formula, symmetry, case, method, result, experiment
Th₃ScPb₃Bi, R3m, -, anisotropic Eliashberg theory in r2SCAN, anisotropic Eliashberg T_c (r2SCAN) 0.0 K, -
Y₂PaC₂H₃, R3̄m, -, r2SCAN meta-GGA, mass density 7.25 g/cm³; E_compound − E_competing phases -12 meV atom⁻¹; cohesive energy of the solid 5.30 eV per atom, -
Ge₂SiO₄(BO₃), P1, -, r2SCAN meta-GGA, r2SCAN electronic dielectric constant 2.61, -
CsTl₂F₃, I4/mmm, -, r2SCAN meta-GGA, theoretical electronic band gap 3.30 eV, -
A-type Y₂O₃, P3̄m1, temperature: 300, Boltzmann equation in r2SCAN, "average κ_L (r2SCAN, 300 K) 5.8 W m-1 K-1", Y2O3 (Ia-3): thermal conductivity = 14 W/(m K) (293 K)
KLuS2, R-3m, -, "a calculation of effective masses (r2SCAN on HSE06's structure, without spin-orbit coupling)", average effective mass of holes 0.82 mₑ; electron density-of-states effective mass 1.40 mₑ; smallest principal value of the conduction-band effective mass tensor 0.48 mₑ; electron effective mass in the heaviest direction 0.74 mₑ; CB to CB+1 separation ΔE at the CBM k-point 2.72 eV; density of states effective mass of holes m_dh 1.69 mₑ, -
TlIn(BO₃)₂, R3̄, -, HSE06 hybrid DFT, theoretical lowest direct bandgap 3.89 eV; mass density 6.63 g/cm³; E_compound − E_competing phases -1 meV atom⁻¹, -
ordered Mg₀.₄Hg₀.₄Zn₀.₂Pd, P4/mmm, -, r2SCAN meta-GGA, volume per atom 16.0 Å³ per atom, -
LaAgH₃, Pm3̄m, -, r2SCAN meta-GGA, magnetization M 0.14 μB/atom, -
Li₅AuN₂, P3̄m1, -, r2SCAN meta-GGA, ⁷Li NQR frequency 0.307 MHz; quadrupole coupling constant C_Q of ⁷Li 0.615 MHz, -
TaH, I4̄m2, -, r2SCAN meta-GGA, formation energy -0.20 eV per atom, -
ordered Ba₀.₉₃₇₅Sr₀.₀₆₂₅TiO₃, R3m, -, r2SCAN+rVV10, volume per atom 13.2 Å³ per atom, -